- CeEu2TaO6 in No. 14: r2SCAN+U distance between the nearest tantalum and oxygen atoms 2.00 angstrom, distance between the nearest cerium and oxygen atoms 2.36 angstrom, distance between the nearest europium and oxygen atoms 2.45 angstrom
- Pd3Au2Sn8 in Cmmm: DFT (r2SCAN) distance between the nearest palladium and tin atoms 2.84 angstrom, distance between the nearest gold and tin atoms 2.88 angstrom
- Fr2KGdF6 in No. 2: DFT (r2SCAN) distance between the nearest gadolinium and fluorine atoms 2.22 angstrom, distance between the nearest potassium and fluorine atoms 2.58 angstrom, distance between the nearest francium and fluorine atoms 3.26 angstrom
- PdPtGe4 in No. 30: DFT (r2SCAN) distance between the nearest palladium and germanium atoms 2.50 angstrom, distance between the nearest platinum and germanium atoms 2.50 angstrom
- La5YAg6 in Cmmm: DFT (r2SCAN) distance between the nearest yttrium and silver atoms 3.15 angstrom, distance between the nearest lanthanum and silver atoms 3.22 angstrom
- Na2Ca3Si3O10 in C2/c: DFT (r2SCAN) distance between the nearest silicon and oxygen atoms 1.61 angstrom, distance between the nearest calcium and oxygen atoms 2.30 angstrom, distance between the nearest sodium and oxygen atoms 2.32 angstrom
- Sr2MgAg3In4 in P-4m2: DFT (r2SCAN) distance between the nearest silver and indium atoms 2.74 angstrom, distance between the nearest magnesium and indium atoms 2.87 angstrom, distance between the nearest strontium and silver atoms 3.50 angstrom
- Sm5Ir3 in P4/ncc: DFT (r2SCAN) distance between the nearest samarium and iridium atoms 2.90 angstrom